First-principles data

Crystal & Space group & Theory & Harmonic mean of the directional hole effective masses [m_0] \\
\hline
Cu$_2$ZnBr$_4$ & I$\bar{4}$2m & r²SCAN & 1.185 \\
CsYSe$_2$ & P$\bar{3}$m1 & TASK & 0.583 \\